According to r2SCAN meta-GGA, Pb3UO6 (Pnma) has a net magnetic moment of 0.00 μB/atom.
At the r2SCAN meta-GGA level, LiTl4GaO4 (I-4) shows a net magnetic moment of 0.00 μB/atom.